First-principles data

Formula  Case  Functional  Mn-O bond length (avg.) [Å]  Shortest non-bonded O...H distance between molecules [Å]  Shortest non-bonded C...H distance between molecules [Å]  Shortest intermolecular d(O···O) [Å]  Shortest non-bonded Mn...O distance between molecules [Å]
solid Mn(hfac)2(H2O)2  molecular crystal, space group C2/c, 2 formula units per primitive cell, an ordered model of a disordered crystal  rev-vdW-DF2  2.153  1.79  2.69  2.73  3.63